Calculated properties

When the (110) surface of Ni2GaAl [Fm-3m] (6.1 Å film) is calculated with r²SCAN, the DOS within ~0.2 eV of EF is 0.501 states/eV per atom. We ran PBE on Al2BAs3 [P3m1] and found that its unit-cell parameter a is 3.843 angstrom and its unit-cell parameter c is 9.574 angstrom. When a thin film exposing the (010) face of NiLaC2 (~9 Å thick, indexed on the ordered crystal's axes, outermost C replaced by Si) is calculated with PBE, the magnetic moment per atom is 0.07 μB/atom. When NbHfO4 [Pc, #7] is calculated with PBE, the ΔEf is -3.00 eV/atom. We ran PBE on Ga10PN5As4 [Pm, #6] and found that its ΔEf is -0.10 eV/atom. When the (110) surface of zinc-blende CuCl [F-43m] (5.6 Å film) is calculated with PET-OMat-S+D3(BJ) (machine-learned potential), the γ_surf is 0.18 J m-2. When Li3NaCs4Si2O8 [P1, #1] is calculated with MACE-MPA-0 (machine-learned potential), the S-wave velocity of the polycrystalline material is 1.973 km s⁻¹ and the θD from the mean sound velocity is 252.8 K. We ran PBE on the (11-20) surface of anti-CdI2-type Ti2O [P-3m1] (6.0 Å film) and found that its avg. NN distance rNN is 2.026 angstrom, its film thickness measured between the outermost atomic centers is 4.273 angstrom and its minimum atomic pair distance r_min is 1.980 angstrom. We ran r²SCAN+rVV10 on a neutral selenium-on-molybdenum antisite (site 1 of 4) in Mo4SSe7 [Pm, #6] (relative to the pure elements, supercell of 24 atoms) (remark: doubtful: it includes the strain energy of another functional's geometry) and found that its energy of formation is 5.87 eV. We ran MS2 on thiospinel Sc2FeS4 (remark: doubtful: it includes the strain energy of another functional's geometry) and found that its ΔEf is -1.55 eV/atom. We ran r²SCAN+rVV10 on WGe2 [I4/mmm, #139] and found that its DOS within ~0.2 eV of EF is 0.207 states/eV per atom and its mean Fermi velocity ⟨vF⟩ is 4.745 10⁵ m/s. We ran rSCAN on Ta2ScLuO8 [Cm, #8] (remark: doubtful: it includes the strain energy of another functional's geometry) and found that its ΔEf is -3.49 eV/atom. We ran GW (G₀W₀@PBE) on Al3InN4 [Cmmm] and found that its calculated band-gap energy is 3.95 eV. When an aluminum-for-silicon substitution (site 1 of 2) in ZrHfSi2O8 [I-4m2, #119] (sublattice concentration 1/6) is calculated with PBE (remark: doubtful: the moment doesn't fit the electron count, so bands are partly filled on this k-mesh), the net spin magnetisation per cell is 0.559 Bohr magnetons and the maximum site-projected spin moment is 0.054 Bohr magnetons. We ran PBEsol on SnGeSeS [Amm2, #38] and found that its average volume per atom is 23.0 Å^3/atom. Measurements on SiO2 (amorphous) find a mean surface energy of 0.259 J/m² (296 K, heat of solution). When the (001) surface of α-cristobalite SiO2 [P43212] (5.3 Å film) is calculated with PBE (remark: doubtful: it includes the strain energy of another functional's geometry), the γ_surf is 1.92 J m-2.